Computed values

Crystal; Theory; Remark; Activation barrier from the adsorbed reactant [eV]
surface decomposition of SiF3* to SiF2* + F* on the Si termination of NbSi2(10-12); r2SCAN+rVV10//rev-vdW-DF2; "the same calculation in rev-vdW-DF2 missed its lab check; the top lies below the separated reactants or products"; 0.21